DFT results

compound	symmetry	case	method	remark	result
m-phase ZrO2 (P21/c) containing silicon at 6.25% and cerium at 6.25% of all cations	-	stress-free, one quasi-random Zr28Si2Ce2O64 cell	HSE06 on r²SCAN+rVV10 geometries	not checked against measurements; the monoclinic phase is strongly distorted	energy relative to the polar orthorhombic Pca2_1 phase -76.8 meV per formula unit
conversion of H2O and Ge(OH)3(NHGeF3) to Ge(OH)3(NH2) and GeF3(OH) in an aqueous medium	-	undissociated molecules at 1 mol/L in pure water, no explicit solvent	ωB97M-V/SMD//B3LYP-D4	checked against only a few measurements	ΔG of reaction (25 °C) -6.6 kJ mol⁻¹; electronic reaction energy 9.1 kJ mol⁻¹
cubic gallium arsenide	-	Ta substitutional on Ga, charge +1, 1 unpaired electron, no free-carrier scattering, 1e20 defects/cm³	r²SCAN + T-matrix and Boltzmann transport	this method missed its lab check on dopants that give free carriers; the defect's scattering is probably a little low; leaves out scattering by the defect's spin or reorientation; the force constants are rough; sensitive to a small gap between the defect's levels	average defect scattering rate of 0.5 THz phonons from the force-constant difference alone 0.16 ns⁻¹; average defect scattering rate of 1 THz phonons from the force-constant difference alone 4.9 ns⁻¹; average defect scattering rate of 1.5 THz phonons from the force-constant difference alone 58 ns⁻¹; average defect scattering rate of 2 THz phonons from the force-constant difference alone 59 ns⁻¹; average defect scattering rate of 3 THz phonons from the force-constant difference alone 46 ns⁻¹; average defect scattering rate of 4 THz phonons from the force-constant difference alone 11 ns⁻¹
molybdenum disilicide	I4/mmm	Ir in solid solution, rich limits set by the pure elements or spontaneous vacancies, ignoring other compounds	RPBE on r²SCAN geometries	not checked against measurements; may not be converged with the cell's size; this route is in doubt	activation energy for interstitial diffusion at equilibrium under Mo-rich conditions, referenced to the most stable site 5.97 eV; activation energy for interstitial diffusion at equilibrium under Si-rich conditions, referenced to the most stable site 7.36 eV
AlEt3 adsorbed on hydroxylated β-Ga2O3(010), with 5.8 terminal OH and 5.8 bridging OH per nm²	-	coverage 0.73 per nm², intact	ωB97M-V//r²SCAN+rVV10	not checked against measurements; counts from the monomer, though the vapour can be largely dimers	adsorption energy (negative if bound) -1.78 eV
bare Si(001) slab with the (2×1) reconstruction	-	band of the symmetric C-H stretch of CH3 bonded to Ge (one mode per cell) at the reacting site after the step GeH3CH3(g) → GeH2CH3* + H* (at the two atoms of one dimer (bare Si and bare Si)), 2.4 nm² cell	DFT (PBEsol)	the product may have lower forms	harmonic vibrational wavenumber ν̃ 2959 cm^-1
amorphous SiOₓ with x = 1.5 (modelled as Si44O66)	-	reaction Si-O + NH3 → Si-NH2 + H-O of one molecule with one Si-O bond, at one 1.61 Å bond picked as typical, with the attacked Si bonded to 4 O, and the leaving O to 2 Si at an angle of 165° to the bond	PBE0-D3(BJ) on r²SCAN+rVV10 geometries	barely checked against measurements; the glass is a bond-switching model; other bonds change too; probably about 0.2 eV too low, to judge by coupled cluster on molecules; includes the molecule's move from another atom, where it may react more easily	activation energy relative to the molecule's lowest-energy state next to the bond 2.58 eV
bare WC(0001), ending in W	-	ordered monolayer of the amine C12H27N (R-NH2 → RNH2*, R = dodecyl), 3.9 molecules per nm², 2 per cell	optB88-vdW on rev-vdW-DF2 geometries	not checked against measurements; noisy by about 0.05 eV	Φ_bare 5.10 eV